r²SCAN run on Sc4As3P (space group Cmmm) finished: bulk modulus = 94 GPa
r2SCAN+rVV10 run on β-MgCl2 finished: bulk modulus = 24 GPa